tetragonal Au₂Pd₉Sb [P4/mmm, tetragonal] by r2SCAN → number of 5p electrons per antimony atom in filled states 3.0, centroid of the occupied Sb 5p PDOS (EF = 0) -4.96 eV
orthorhombic TaGd₃O₇ [Cmcm, orthorhombic] by r2SCAN → number of 5d electrons per gadolinium atom in filled states 1.1, occupied Gd 5d band center relative to the valence band maximum -2.68 eV, number of 4f electrons per gadolinium atom in filled states 7.1, occupied Gd 4f band center relative to the valence band maximum -2.54 eV, number of 5d electrons per tantalum atom in filled states 2.3, occupied Ta 5d band center relative to the valence band maximum -4.11 eV